DFT results

At the HSE06 ΔSCF level, an O atom (bonded to 2 Si at 1.64 to 1.65 Å with an angle of 141°; 4.1 Å from the defect's centre; 0.1 Å into the Si from the interface) at a Si dangling bond (backed by three Si) (charge 0; spin moment 1 μB; 0.7 Å into the Si from the interface) in a stack of HfSiO4 on Si(001) (remark: atoms' shifts narrowly missed their lab check; one small model of the interface; the mean of any spin-split line) shows an O 1s core-level shift relative to the same atom in the defect-free structure of 0.01 eV.
According to transition-state theory on rev-vdW-DF2//r²SCAN+rVV10, tetrakis(dimethylamido)zirconium adsorbed on Cu$_{2}$O(100) with a bridging OH density of 5.6 nm⁻², as a model of the native oxide on Cu (1.43 nm² cell, gas at 10 Pa) (remark: not checked against measurements; includes a rearrangement of the surface) has a log10 of the equilibrium fractional coverage by the intact molecule at 250 °C, ignoring reactions of -8.9.